zero-bias junction of FE HfO$_2$(001) (Pca2_1) with Ti-terminated TiN(111) on both sides, 8 cation planes thick, rock-salt TiN strained to fit the film, abrupt single-domain model, polarization counted from cubic fluorite, with 1/2 O removed for each outermost cation at its top interface, polarized toward the top interface, at the interface that the polarization points toward; r²SCAN+rVV10 (remark: not checked against measurements; the film reconstructed here); interfacial separation (outermost film cations to first electrode plane): 2.48 Å; rumpling of the electrode's first atomic plane: 0.13 Å; Bader charge summed over the near half of the electrode, per interface area: 3.43 e/nm²; average net charge on the film's outermost oxygen atoms from Bader analysis: -1.44 e; Δz$_{max}$ of the film's O beyond its outermost cations: 1.12 Å
short-circuited Ru(0001)/Hf$_{0.5}$Zr$_{0.5}$O$_2$(111)/Ru(0001) capacitor with a polar Pca2_1 film, 6 cation planes thick, ordered alloy, hcp Ru strained to fit the film, abrupt single-domain model, polarization counted from cubic fluorite, with W in place of the metal of the electrode's first plane at its top interface, polarized away from the top interface, at the interface that the polarization points away from; r²SCAN+rVV10 (remark: not checked against measurements); interfacial separation (outermost film cations to first electrode plane): 2.84 Å; rumpling of the electrode's first atomic plane: 0.52 Å; Bader charge summed over the near half of the electrode, per interface area: 2.36 e/nm²; average net charge on the film's outermost oxygen atoms from Bader analysis: -1.27 e; Δz$_{max}$ of the film's O beyond its outermost cations: 1.73 Å
a shorted capacitor of tetragonal (P4mm) PbTiO3 (001) on SrO-ended SrRuO3(001) and under Pd(001), 17 cation planes thick, ending in TiO2, cubic perovskite SrRuO3 and fcc Pd strained to fit the film, abrupt single-domain model, polarized toward the top interface, at the interface that the polarization points away from; r²SCAN+rVV10 (remark: not checked against measurements); interfacial separation (outermost film cations to first electrode plane): 2.01 Å; rumpling of the electrode's first atomic plane: 0.16 Å; Bader charge summed over the near half of the electrode, per interface area: 2.15 e/nm²; average net charge on the film's outermost oxygen atoms from Bader analysis: -1.29 e; Δz$_{max}$ of the film's O beyond its outermost cations: 0.17 Å
wurtzite-phase Al$_{0.67}$Sc$_{0.33}$N (0001) layer between two grounded Ti-terminated TiN (111) contacts, 8 cation planes thick, ordered alloy with zigzag chains of the rarer cation, rock-salt TiN strained to fit the film, abrupt single-domain model, with Nb in place of the metal of the electrode's first plane at its top interface, polarized toward the top interface, at the interface that the polarization points toward; r²SCAN+rVV10 (remark: not checked against measurements; the electrode is strained by up to 5.6%); interfacial separation (outermost film cations to first electrode plane): 2.69 Å; rumpling of the electrode's first atomic plane: 0.23 Å; Bader charge summed over the near half of the electrode, per interface area: -2.05 e/nm²; average net charge on the film's outermost nitrogen atoms from Bader analysis: -2.23 e; Δz$_{max}$ of the film's N beyond its outermost cations: -0.52 Å
zero-bias junction of FE ZrO$_2$(001) (Pca2_1) with N-terminated HfN(111) on both sides, 8 cation planes thick, rock-salt HfN strained to fit the film, abrupt single-domain model, polarization counted from cubic fluorite, at the interface that the polarization points away from; r²SCAN+rVV10 (remark: not checked against measurements; an electrode reconstructed); interfacial separation (outermost film cations to first electrode plane): 3.94 Å; rumpling of the electrode's first atomic plane: 0.37 Å; Bader charge summed over the near half of the electrode, per interface area: 2.50 e/nm²; average net charge on the film's outermost oxygen atoms from Bader analysis: -1.31 e; Δz$_{max}$ of the film's O beyond its outermost cations: 1.27 Å
shorted capacitor of polar (Pca21) Hf0.5Zr0.5O2 (001) on Ti-ended TiN(111) and under RuAl(110), 8 cation planes thick, ordered alloy, rock-salt TiN and CsCl-type RuAl strained to fit the film, abrupt single-domain model, polarization counted from cubic fluorite, polarized away from the top interface, at the interface that the polarization points away from; r²SCAN+rVV10 (remark: not checked against measurements; the film became distorted at an interface); interfacial separation (outermost film cations to first electrode plane): 2.68 Å; rumpling of the electrode's first atomic plane: 0.28 Å; Bader charge summed over the near half of the electrode, per interface area: 3.71 e/nm²; average net charge on the film's outermost oxygen atoms from Bader analysis: -1.40 e; Δz$_{max}$ of the film's O beyond its outermost cations: 1.53 Å
wurtzite-phase AlN (0001) layer between two grounded Ti-terminated TiN (111) contacts, 8 cation planes thick, rock-salt TiN strained to fit the film, abrupt single-domain model, with 1/3 N removed for each outermost cation at its top interface, polarized away from the top interface, at the interface that the polarization points away from; r²SCAN+rVV10 (remark: not checked against measurements); interfacial separation (outermost film cations to first electrode plane): 2.11 Å; rumpling of the electrode's first atomic plane: 0.00 Å; Bader charge summed over the near half of the electrode, per interface area: 6.29 e/nm²; average net charge on the film's outermost nitrogen atoms from Bader analysis: -2.38 e; Δz$_{max}$ of the film's N beyond its outermost cations: 0.68 Å
a shorted capacitor of polar (Pca21) Hf0.5Zr0.5O2 (001) between W(110) electrodes, 8 cation planes thick, ordered alloy, bcc W strained to fit the film, abrupt single-domain model, polarization counted from cubic fluorite, with Sr in place of all the outermost cations and 1 O removed for each outermost cation at its top interface, polarized toward the top interface, at the interface that the polarization points toward; r²SCAN+rVV10 (remark: not checked against measurements; the film became distorted at an interface; the film reconstructed here); interfacial separation (outermost film cations to first electrode plane): 3.26 Å; rumpling of the electrode's first atomic plane: 0.06 Å; Bader charge summed over the near half of the electrode, per interface area: -2.91 e/nm²
T-phase (P4mm) PbZr$_{0.5}$Ti$_{0.5}$O$_3$ (001) layer between two grounded Rh (001) contacts, 17 cation planes thick, ending in (Zr,Ti)O2, ordered alloy, fcc Rh strained to fit the film, abrupt single-domain model, at the interface that the polarization points toward; r²SCAN+rVV10 (remark: not checked against measurements; the electrode is strained by up to 6.0%); interfacial separation (outermost film cations to first electrode plane): 2.22 Å; rumpling of the electrode's first atomic plane: 0.52 Å; Bader charge summed over the near half of the electrode, per interface area: -1.46 e/nm²; average net charge on the film's outermost oxygen atoms from Bader analysis: -1.24 e; Δz$_{max}$ of the film's O beyond its outermost cations: -0.12 Å
zero-bias junction of FE Hf$_{0.5}$Zr$_{0.5}$O$_2$(001) (Pca2_1) with Ti-terminated TiN(111) on both sides, 8 cation planes thick, ordered alloy, rock-salt TiN strained to fit the film, abrupt single-domain model, polarization counted from cubic fluorite, with Nb in place of the metal of the electrode's first plane at its top interface, polarized away from the top interface, at the interface that the polarization points toward; r²SCAN+rVV10 (remark: not checked against measurements; the film became distorted at an interface; the film reconstructed here); interfacial separation (outermost film cations to first electrode plane): 2.63 Å; rumpling of the electrode's first atomic plane: 0.24 Å; Bader charge summed over the near half of the electrode, per interface area: 5.51 e/nm²; average net charge on the film's outermost oxygen atoms from Bader analysis: -1.41 e; Δz$_{max}$ of the film's O beyond its outermost cations: 1.56 Å
a shorted capacitor of wurtzite Al0.67Sc0.33N (0001) between Mo(110) electrodes, 8 cation planes thick, ordered alloy with zigzag chains of the rarer cation, bcc Mo strained to fit the film, single domain, with Ti in place of the metal of the electrode's first plane at its top interface, polarized away from the top interface, at the interface that the polarization points toward; r²SCAN+rVV10 (remark: not checked against measurements); interfacial separation (outermost film cations to first electrode plane): 2.58 Å; rumpling of the electrode's first atomic plane: 0.47 Å; Bader charge summed over the near half of the electrode, per interface area: -3.37 e/nm²; average net charge on the film's outermost nitrogen atoms from Bader analysis: -2.21 e; Δz$_{max}$ of the film's N beyond its outermost cations: -0.31 Å
zero-bias junction of FE Hf$_{0.5}$Zr$_{0.5}$O$_2$(001) (Pca2_1) with O-terminated RuO$_2$(100) on both sides, 8 cation planes thick, ordered alloy, rutile RuO2 strained to fit the film, abrupt single-domain model, polarization counted from cubic fluorite, with 1 O removed for each outermost cation at its top interface, polarized toward the top interface, at the interface that the polarization points away from; r²SCAN+rVV10 (remark: not checked against measurements; an electrode reconstructed; the film reconstructed here); interfacial separation (outermost film cations to first electrode plane): 1.71 Å; rumpling of the electrode's first atomic plane: 0.43 Å; Bader charge summed over the near half of the electrode, per interface area: -0.83 e/nm²; average net charge on the film's outermost oxygen atoms from Bader analysis: -1.04 e; Δz$_{max}$ of the film's O beyond its outermost cations: 1.53 Å